formula; system; theory; remark; Ea (from the molecule's lowest state next to the bond) [eV]
amorphous CaMgSi2O6; reaction Si-O + NH3 → Si-NH2 + H-O of one molecule with one Si-O bond, mean over 3 typical bonds; PBE0-D3(BJ) on r2SCAN+rVV10 geometries; "barely checked against measurements; a learned potential made the glass; probably about 0.2 eV too low, to judge by coupled cluster on molecules; the search is unsure in glasses with a metal; includes the molecule's move from another atom, where it may react more easily"; 1.02